Simulation summary

surface-hydroxylated m-HfO2(001) (7.6 OH_br/nm²), surface Hf atom (bonded to 6 O, and to O of the adsorbate; 1.1 Å below the adsorbate-free surface's top heavy atom) beside the adsorbed product of the step O-H* + Ti(OiPr)4 → O-Ti(OiPr)3* + iPrOH, adsorbate coverage of 0.95 per nm² by r2SCAN ΔSCF on r2SCAN+rVV10 geometries (remark: its lab check passed, but had no case like this; the product may have lower forms; less sure for a transition metal in a compound) → core-level Hf 4f7/2 binding-energy shift (relative to the substrate's own line) -0.13 eV, initial-state part of the Hf 4f7/2 shift (relative to the substrate's own line) -0.24 eV, final-state (screening) part of the Hf 4f7/2 shift (relative to the substrate's own line) 0.11 eV